{"formula": "(100)-oriented HfCoNiSi2 surface", "sg": "I-4m2", "case": "slab thickness = 5.6 Å", "xc": "DFT-PBEsol", "near-Fermi-level density of states (DOS, window half-width ≈ 0.2 eV) [states/eV per atom]": 0.960, "degree of spin polarisation around EF [%]": -3.38, "largest single-site spin moment (m_max) [Bohr magnetons]": 0.180}
{"formula": "(010)-oriented Ge2N2O surface", "sg": "Cmc21", "case": "slab thickness = 11.7 Å", "xc": "HSE06@PBE", "conduction band minimum below the vacuum level [eV]": 4.64}
{"formula": "TaNbRu6", "sg": "P4/mmm", "case": "point defect Va_{Ta}^0, 32 atoms per supercell", "xc": "MS2", "near-Fermi-level density of states (DOS, window half-width ≈ 0.4 eV) [states/eV per atom]": 1.146}
{"formula": "(110)-oriented γ-titanium monoaluminide surface", "case": "slab thickness = 4.0 Å", "xc": "WC", "near-Fermi-level density of states (DOS, window half-width ≈ 0.2 eV) [states/eV per atom]": 2.157}